First-principles data

formula & symmetry & theory & surface energy [J/m²] \\
\hline
(114)-oriented tetragonal Hg4Te3S surface & P-4m2, No. 115 & r2SCAN+rVV10 & 0.25 \\
(01-12)-oriented rhombohedral Ir4MgTm3 surface & R-3m, No. 166 & DFT-r2SCAN & 1.97 \\